Simulation summary

Within RPBE, Hf at the Σ19 (116)[1$\bar{1}$0] symmetric tilt grain boundary in bcc Mo (solute coverage of one atom per 0.61 nm²) (remark: only its sign in r2SCAN was checked against measurements) is found to have a solute-induced change in the work of separation per solute atom in the Rice-Wang model, solute staying where cleavage leaves it (negative = embrittling) of 0.70 eV. Mg on the Ti site at the (113) twin boundary in C54 TiSi$_2$ (one solute atom per 0.72 nm², Miller indices for the setting with short a, intermediate b and long c) was studied in r2SCAN meta-GGA (remark: not checked against measurements; the fracture surfaces are metastable), where its solute-induced change in the work of separation per solute atom in the Rice-Wang model, solute staying where cleavage leaves it (negative = embrittling) equals -0.81 eV, its change in work of separation per unit area (solute left in its as-cleaved position) equals -0.18 J m-2 and its segregation energy at the free surface without solute redistribution after cleavage, zero at a substitutional site in bulk TiSi$_2$ (negative = segregates) equals -2.18 eV. Zn_Ni at the Σ3 (111)[1$\bar{1}$0] STGB in CsCl-type NiAl (solute coverage of one atom per 0.57 nm²) was studied in r2SCAN meta-GGA (remark: not checked against measurements; the fracture surfaces are metastable), where its solute-induced change in the work of separation per solute atom in the Rice-Wang model, solute staying where cleavage leaves it (negative = embrittling) equals -0.88 eV, its change in work of separation per unit area (solute left in its as-cleaved position) equals -0.25 J m-2 and its segregation energy at the free surface without solute redistribution after cleavage, zero at a substitutional site in bulk NiAl (negative = segregates) equals -1.40 eV. Cr at the coincidence interface of Ru(0001) with β-Si$_3$N$_4$(0001) (Γ = 1/1.58 atoms/nm², 25:3 interface supercell, twisted by 30°, Si$_3$N$_4$ lattice strained 2.6% and 2.6%) was studied in r2SCAN meta-GGA (remark: this method missed its lab check; an idealized interface, with no sites tried inside the Si3N4; the fracture surfaces are metastable), where its solute-induced change in the work of separation per solute atom in the Rice-Wang model, solute on the Ru side after fracture (negative = embrittling) equals 0.23 eV and its change in work of separation per area for cleavage that leaves the solute on ruthenium equals 0.02 J m-2. Within DFT (PBEsol), interstitial O at the Σ5 (310)[001] symmetric tilt grain boundary in θ-CuAl2 (solute coverage of one atom per 0.91 nm²) (remark: not checked against measurements; the fracture surfaces are metastable) is found to have a Rice-Wang embrittlement energy per solute atom, signed negative for embrittlers and positive for cohesion enhancers, solute at its lowest-energy site on either fracture surface of -0.41 eV. Within RPBE, Zn segregated to the coincidence interface between Mo(110) and Ti(0001) (one solute per 1.05 nm² of interface, lattice-matched at 15:14 surface cells with a 0.4° twist, mismatch strain of 1.4% and -0.6% taken up by Ti) (remark: the same calculation in r2SCAN missed its lab check; an idealized interface, with no sites tried inside the Ti; the partner has distorted; may depend strongly on the coverage; the host has moments that may be an artifact) is found to have a solute-induced change in the work of separation per solute atom in the Rice-Wang model, solute on the Mo side after fracture (negative = embrittling) of -0.13 eV. Within RPBE, Mo at the coincidence interface of Rh(111) with Ta-terminated WC-type TaN(0001) (one solute atom per 1.00 nm², matched at 16:13 surface cells, rotated by 13.9°, TaN strained by 1.5% and 1.5%) (remark: the same calculation in r2SCAN missed its lab check; an idealized interface, with no sites tried inside the TaN; the conductor would break within itself first) is found to have a change in Griffith work of interfacial separation per solute atom (Rice-Wang, negative if embrittling), solute on the TaN fracture surface of 1.41 eV. Ta replacing Al at the Σ11(113)[1$\bar{1}$0] symmetric tilt GB of L1_2-Al$_3$Sc (solute coverage of one atom per 1.11 nm²) was studied in DFT (PBEsol) (remark: not checked against measurements), where its solute-induced change in the work of separation per solute atom in the Rice-Wang model, solute staying where cleavage leaves it (negative = embrittling) equals 2.18 eV. C in place of Si at the coincidence-lattice heterointerface of C54 TiSi$_2$(001) and Ru(0001) (1 solute atom per 0.79 nm², 1:3 surface cell match, 29.9° rotation, Ru strained by 2% and 1.4%, a < b < c setting) was studied in DFT (PBEsol) (remark: the same calculation in r2SCAN missed its lab check; an idealized interface, with no sites tried inside the Ru; may depend strongly on the coverage; the conductor would break within itself first), where its solute-induced change in the work of separation per solute atom in the Rice-Wang model, solute on the Ru side after fracture (negative = embrittling) equals -1.86 eV. W at the coincidence interface of Rh(111) with bcc Ta(110) (one solute atom per 0.75 nm², matched at 6:5 surface cells, rotated by 19.5°, Ta strained by -0.4% and -2.4%) was studied in r2SCAN meta-GGA (remark: this method missed its lab check; an idealized interface, with no sites tried inside the Ta; the host has moments that may be an artifact; the conductor would break within itself first), where its solute-induced change in the work of separation per solute atom in the Rice-Wang model, solute on the Rh side after fracture (negative = embrittling) equals -0.53 eV and its change in work of separation per area for cleavage that leaves the solute on rhodium equals -0.11 J m-2. Within r2SCAN meta-GGA, interstitial B at the coincidence interface of tetragonal MoSi2(110) with β-Si3N4(0001) (Γ = 1/0.53 atoms/nm², 3:1 interface supercell, twisted by 29.9°, Si$_3$N$_4$ lattice strained 3.1% and 2.8%) (remark: this method missed its lab check; an idealized interface, with no sites tried inside the Si3N4; the fracture surfaces are metastable; may not be fully relaxed; holds only for this coverage, as the guest rebuilds the face; includes a transfer of charge that parted faces wouldn't have) is found to have a change in Griffith work of interfacial separation per solute atom (Rice-Wang, negative if embrittling), solute on the Si$_3$N$_4$ fracture surface of -0.32 eV and a change in work of separation per unit area, solute on the Si$_3$N$_4$ fracture surface of -0.10 J m-2. Within RPBE, P substituting for Si at the coincidence interface of Si-terminated CoSi2(111) with Si-terminated 3C-SiC(111) (one solute atom per 1.10 nm², matched at 9:13 surface cells, rotated by 13.9°, SiC strained by 1.5% and 1.5%) (remark: the same calculation in r2SCAN missed its lab check; an idealized interface, with no sites tried inside the SiC) is found to have a change in Griffith work of interfacial separation per solute atom (Rice-Wang, negative if embrittling), solute on the CoSi$_2$ fracture surface of -0.27 eV.